When BaO (Fm-3m) is measured, the band gap is 4.2 eV (single crystal). We ran DD-r2SCANH with spin-orbit coupling on rock-salt barium oxide (Fm-3m) and found that its calculated energy gap is 4.29 eV.
We ran r2SCAN+rVV10 on LaBiTe2 (R-3m) and found that its atomic volume is 37.6 Å³ per atom.
We ran r²SCAN on BaIn2Al2 (I4/mmm) and found that its lowest zone-center optical phonon frequency is -32 1/cm and its maximum zone-center phonon frequency without the nonanalytic correction is 241 1/cm.
We ran the Wannier-Mott model (on r2SCAN's masses and permittivity) on KInSbH (P3m1) and found that its exciton Bohr radius (Wannier-Mott model) is 57.5 Å and its exciton binding energy in the hydrogenic Wannier model is 0.017 eV.
When PaSb (Fm-3m) is calculated with GGA-PBEsol, the calculated density is 10.38 g/cm3 and the DOS at E_F is 1.48 per eV per atom.
We ran r2SCAN, of the electrons alone, at long wavelengths on Sm3CuGeS7 (P63) and found that its refractive index n is 2.663 and its birefringence is 0.058.
We ran isotropic Eliashberg theory in PBEsol on NaBa2O (Cmme) and found that its superconducting critical temperature T_c from the isotropic Eliashberg equations is 0.0 K.
When NaMnAs (P4/nmm) is calculated with r2SCAN+rVV10, the net spin moment is 0.00 Bohr magnetons per atom.
When CaSbS2I (C2/m) is calculated with r²SCAN, the electronic contribution to the dielectric constant is 6.49.
When Pt5TlSb (P4/mmm) is calculated with PBEsol with the coupling to phonons, the Sommerfeld coefficient is 3.47 mJ/(mol K²).
When CaZnP2 (P4/mmm) is calculated with r²SCAN, the calculated density is 3.35 g/cm3, the energy relative to the most stable decomposition products is 738 meV per atom, the cohesive energy per atom is 2.73 eV per atom and the DOS at E_F is 0.59 per eV per atom.
When BaLa3O2 (R-3m) is calculated with r²SCAN, the calculated energy gap is 0.00 eV.
Experimentally, Zn2SnO4 (spinel, Fd-3m) has a density of 6.393 g/cm³ (X-ray density). We ran r²SCAN on zinc orthostannate (Zn2SnO4) (P4122) and found that its calculated density is 6.42 g/cm3, its energy relative to the most stable decomposition products is 8 meV per atom and its cohesive energy per atom is 4.24 eV per atom.
We ran r2SCAN+rVV10 on CaPb2As2 (R-3m) and found that its ΔH_f is -0.65 eV per atom.
We ran r²SCAN on ScCuBe4 (P6/mmm) and found that its net spin moment is 0.00 Bohr magnetons per atom.
Measurements on FeAsSe (P21/c) find a density of 7.24 g/cm³ (arsenopyrite type, 298 K, X-ray density). When FeAsSe (P21/c) is calculated with r²SCAN, the calculated density is 7.40 g/cm3 and the cohesive energy per atom is 3.56 eV per atom.
We ran r²SCAN on Nb2Pt (Cmmm) and found that its atomic volume is 17.0 Å³ per atom.
When SrCaInN (Cmcm) is calculated with GGA-PBEsol, the ΔH_f is -0.69 eV per atom.
We ran r2SCAN+rVV10 on cesium hexachloroantimonate (CsSbCl6) (R-3) and found that its atomic volume is 28.8 Å³ per atom.
We ran HSE on HgWO4 (C2/c) and found that its static dielectric constant κ is 11.4.
When SiO(SO4) (C2/c) is calculated with r2SCAN+rVV10 (remark: without LO-TO splitting), the ω_max(Γ) is 1230 1/cm.
We ran r2SCAN+rVV10 with independent particles and G0W0's gap on Hf2Ge2Te5Se (Cm) (gap: G0W0, wavelength: 1064, thickness: 500) and found that its polarization anisotropy of the absorption onset is 0.39 eV, its maximum theoretical power conversion efficiency (PCE) of a solar absorber layer 500 nm thick is 17.8 % and its ion-clamped dielectric constant within the independent-particle approximation (IPA) is 12.93.
When KYNi2Te4 (P4mm) is calculated with r2SCAN+rVV10, the hyperbolic bandwidth is 0.82 eV, the chroma in the L*a*b* color space is 13, the CIE L* is 73, the a* (+ red, − green) is 10, the b* value is 8 and the smallest principal value of ħω_p is 0.68 eV.
When Ti3SnC2 (P-3m1) is calculated with r²SCAN, the net spin moment is 0.00 Bohr magnetons per atom.